Simulation summary

compound & symmetry & theory & heat of formation [eV atom⁻¹] \\
\hline
S4 Ti1 W1 & Imma, no. 74 & PET-OMAD-S (machine-learned potential) & -0.95 \\
ScTi3N4 & Pm-3m & PBE & -1.75 \\